Computed values

N12-SX gives the trigonal InAl2NAs2 (11-20) surface in P3m1 (film thickness 9.6 Å) a valence band maximum below the vacuum level of 5.46 eV.
SOGGA predicts that orthorhombic TlI3 in Pnma (remark: doubtful: it includes the strain energy of another functional's geometry) has a formation energy from the elements of -0.51 eV/atom.
SevenNet-0 (machine-learned potential) predicts that the point defect H_O in cubic Sc3SnO in Pm-3m (1/8 substitution) has a substitutional energy of 5.43 eV.
vdW-DF-cx predicts that monoclinic HfLi4Hg in C2/m (remark: doubtful: it includes the strain energy of another functional's geometry) has a formation energy from the elements of 0.09 eV/atom.
HSE06+D3(BJ) predicts that the point defect V_Se^{0} (site 5 of 6) in trigonal ZrSn4S4Se6 in P3m1 (45-atom simulation cell) (remark: doubtful: the k-mesh, or the interpolation on it, may be too coarse) has a net magnetic moment of the simulation cell (spin only) of 0.500 Bohr magnetons and a maximum atom-resolved spin moment of 0.114 Bohr magnetons.
vdW-DF-cx predicts that BaLaSr2Zn in Cmcm has a density of states N(E) averaged over approximately EF ± 0.4 eV of 1.156 states/eV per atom.
DFT (PBEsol) gives the monoclinic V2CuGa (010) surface in P21/m (film thickness 9.4 Å) a surface formation energy of 2.18 J/m².
DFT (PBEsol) predicts that HfCo6Si6 in P6/mmm has an elastic stiffness constant C33 of 522.6 GPa, an elastic stiffness constant C44 of 125.7 GPa, a VRH Poisson's ratio of 0.240, an aggregate compressional wave velocity VP of 7.306 km/s, an isotropic aggregate VS of 4.275 km/s and a Debye characteristic temperature from elastic data of 622.7 K.
DFT (PBEsol) gives the tetragonal CdHg4Se2Te3 (100) surface in I-4m2 (film thickness 9.0 Å) a calculated E_gap of 0.58 eV.
GAM gives the point defect V_Fe^{0} (site 4 of 4) in rhombohedral Fe7Co in R-3m (32-atom simulation cell) a density of states N(E) averaged over approximately EF ± 0.4 eV of 0.732 states/eV per atom, a spin polarization near the Fermi level of -65.33 %, a net magnetic moment of the simulation cell (spin only) of 80.47 Bohr magnetons and a maximum atom-resolved spin moment of 2.865 Bohr magnetons.
DD-r²SCANH predicts that the point defect Se_Ga in rhombohedral InGaZnO4 in R3m (1/4 substitution) has a calculated largest spacing between adjacent energy levels near the Fermi level of 2.546 eV, a calculated ε(lowest unoccupied) − ε(highest occupied) of 2.546 eV, a net magnetic moment of the simulation cell (spin only) of 1 Bohr magnetons and a maximum atom-resolved spin moment of 0.456 Bohr magnetons. In experiments on undoped InGaZnO4 (R-3m), the band gap is 3.5 eV (single crystal).
hybrid DFT (HSE06) predicts that tetragonal La2NTe in P4/nmm (remark: doubtful: it includes the strain energy of another functional's geometry) has a formation energy from the elements of -1.66 eV/atom.
hybrid DFT (HSE06) gives monoclinic In5AlAs3PSb2 in Pm a calculated E_gap of 0.26 eV.
rVV10 predicts that Si2SSe3 in Cm has a formation energy from the elements of -0.44 eV/atom.
DFT (PBEsol) predicts that the point defect Ni_Pd (next to 2 Cr, 8 Pd and 2 Zn) in orthorhombic CrPd6Zn in Pmmm (1/24 substitution) (remark: doubtful) has a net magnetic moment of the simulation cell (spin only) of 0.283 Bohr magnetons.
DFT (r2SCAN) gives the trigonal RhNi2Te6 (11-20) surface in P-31m (film thickness 13.4 Å) an electron work function of 4.99 eV.
hybrid DFT (HSE06) gives hexagonal Mg3Ir2RhIn3 in P-62m a density of states N(E) averaged over approximately EF ± 0.4 eV of 0.310 states/eV per atom.
DFT (r2SCAN) predicts that the trigonal KCrOsO6 (11-20) surface in P312 (film thickness 7.6 Å) (remark: not the ground state) has a maximum atom-resolved spin moment of 1.584 Bohr magnetons.
vdW-DF-cx predicts that monoclinic SrTiF5 in C2/c has a maximum atom-resolved spin moment of 0.918 Bohr magnetons.
MACE-MPA-0 (machine-learned potential) predicts that CaTiS3 in I4/mcm has a V/N of 20.5 Å3/atom.
DFT (r2SCAN) gives trigonal Co7Ag5Cu2 in P3m1 a formation energy from the elements of 0.26 eV/atom.
hybrid DFT (HSE06) predicts that tetragonal ZrTi3N4 in I4/mmm has a density of states N(E) averaged over approximately EF ± 0.4 eV of 0.343 states/eV per atom.
PET-OMAD-S (machine-learned potential) predicts that cubic VMo in Fd-3m has a lowest optical phonon frequency at Γ (imaginary shown as negative) of 227.5 cm⁻¹.
MACE-MPA-0 (machine-learned potential) predicts that Ta4Nb5 in I4/mmm has a formation energy from the elements of -0.01 eV/atom.
hybrid DFT (HSE06) gives the point defect Cd_In (site 1 of 2) in rhombohedral CsLaIn2I6 in R3 (dopant: Cd, 12.5%) a calculated largest spacing between adjacent energy levels near the Fermi level of 1.202 eV, a calculated ε(lowest unoccupied) − ε(highest occupied) of 0.725 eV, a net magnetic moment of the simulation cell (spin only) of 1 Bohr magnetons and a maximum atom-resolved spin moment of 0.503 Bohr magnetons.
DFT (PBEsol) gives Fe2Pd3Au in P4/mmm a V/N of 14.1 Å3/atom.
DFT (PBEsol) gives the point defect Sn_i^{0} in triclinic AuCuSn2 in P1 (24-atom simulation cell) a density of states N(E) averaged over approximately EF ± 0.4 eV of 0.367 states/eV per atom.
DFT (r2SCAN) gives monoclinic Cu3AgBi2O6 in P21/c a V/N of 13.8 Å3/atom.
DFT (r2SCAN) predicts that the (010) surface of HfVO4 in P2/c (15.3 Å film) has a net magnetic moment μ of 0.17 μ_B/atom.
WC gives the (100) surface of paramontroseite VO2 in Pnma (18.5 Å film) an electron work function of 5.61 eV. In the lab, VO2 (P21/c) shows a work function of 4.81 eV.
r²SCAN+D3(BJ)-ATM predicts that the point defect Au_Zn (site 2 of 3) in trigonal Cd3Zn3Se5Te in P3m1 (1/12 substitution) (remark: doubtful: the moment doesn't fit the electron count, so bands are partly filled on this k-mesh) has a net magnetic moment of the simulation cell (spin only) of 0.541 Bohr magnetons and a maximum atom-resolved spin moment of 0.093 Bohr magnetons.
PET-MAD-S 1.6 (machine-learned potential) gives cubic HfZr3Pd4Cu4In4 in P-43m a V/N of 17.0 Å3/atom.